Crystal & Symmetry & Case & lab value & Theory & Computed band gap [eV] \\
\hline
α-cristobalite germania & - & - & GeO2 (rutile, P42/mnm): band gap 4.68 eV & PBEsol+D3(BJ) & 2.94 \\
S1 Se2 Zn3 & P3m1, no. 156 & -0.5% uniaxial strain parallel to [1$\bar{1}$00] & - & PBE+D3(BJ) & 1.43 \\